Calculated properties

According to HSE06, substitutional lithium on the lanthanum site ($\mathrm{Li_{La}}$) in rhombohedral perovskite lanthanum aluminate (atoms exchanged with reservoirs of the pure elements) (remark: a hybrid suits this metal reservoir poorly; not checked against measurements) has a defect formation energy at mid-gap of 5.18 eV, a favoured charge state with the Fermi energy at the middle of the band gap of -2 e, a defect formation energy ΔH$_D$,q (q = 0, E$_F$ = E$_V$) of 9.19 eV and a defect formation energy ΔH$_D$,q (q = -2, E$_F$ = E$_V$) of 10.66 eV.
According to r2SCAN with HSE06 band edges, interstitial platinum ($\mathrm{Pt_{i}}$) in B-niobium pentoxide (atoms exchanged with reservoirs of the pure elements) (remark: a lower state may be missing; an unsure finite-size correction; not checked against measurements) has a defect formation energy at mid-gap of 0.58 eV and a favoured charge state with the Fermi energy at the middle of the band gap of 4 e.